{"formula": "Si", "case": "complex formed by a substitutional sulfur atom and a substitutional arsenic atom, charge 0, spin 1/2, about Cs symmetry, nucleus: Si with 1 S at 2.28 Å and 3 Si at 2.33 to 2.36 Å, 3.95 Å from the atom with the most spin", "xc": "r2SCAN on HSE06 geometries", "remark": "the cell is far too small for this state; the isotropic part lacks core polarization", "isotropic hyperfine constant a(²⁹Si) [MHz]": -28.9, "axial component b of the ²⁹Si hyperfine tensor (A∥ = a + 2b) [MHz]": -8.10}
{"formula": "4H-SiC", "case": "beryllium dopant on a carbon site, 4H polytype, charge +1, spin 3/2, on the quasi-cubic site of C, about C3v symmetry, nucleus: Si with 4 C at 1.87 to 1.89 Å, 4.79 Å from the atom with the most spin, mean of 6 alike", "xc": "r2SCAN on HSE06 geometries", "remark": "this charge is never the stable one; the isotropic part lacks core polarization", "isotropic hyperfine constant a(²⁹Si) [MHz]": -3.27, "axial component b of the ²⁹Si hyperfine tensor (A∥ = a + 2b) [MHz]": -0.94}